Computed values

compound	case	method	shortest Pt-C bond distance [angstrom]	max. Pt-C bond distance [angstrom]	Δz above the uppermost heavy atom of the adsorbate-free surface [angstrom]
bare (-111) surface of monoclinic HfO2	Pt atom (bonded to 8 C) of intact adsorbed Pt(MeCp)Me3, adsorption density 0.76 nm⁻²	r2SCAN+rVV10	2.05	2.34	2.9